{"compound": "low-density amorphous structure of InGaZnO₄ at 5.53 grams per cubic centimetre", "system": "O atom (bonded to 2 Ga and 1 Zn; 3.81 Å from the defect) at an O vacancy (charge +2; the missing O was bonded to 1 In and 3 Zn; nearest metals Zn at 2.1 Å, In at 2.2 Å, Zn at 2.7 Å, Zn at 2.8 Å and Ga at 3.3 Å)", "method": "LAK on r2SCAN geometries", "remark": "such values missed their lab check; a learned potential made the glass", "C_Q(¹⁷O) [MHz]": 4.83}